DFT results

With PET-OMat-S (machine-learned potential), we obtain for In5SnSb3Te (No. 1) (-1.2% uniaxial deformation along [010]) an energy relative to the unstrained cell of 0.655 meV/atom and a uniaxial stress, positive in tension of -0.471 GPa.

With PET-OMat-S (machine-learned potential), we obtain for In2PAs (No. 160) (remark: without LO-TO splitting) a highest zone-center phonon frequency of 304 cm⁻¹.

With rVV10, we obtain for ZrMoSe4 (No. 59) a density of states within about 0.4 eV of the Fermi level of 0.638 states/eV per atom, a shear modulus (Hill average) of 17.60 GPa, a Young's modulus (Hill average) of 46.61 GPa and a Poisson's ratio (Hill average) of 0.324.

With PBEsol, we obtain for KAlS2 (No. 40) a formation energy of -1.27 eV per atom.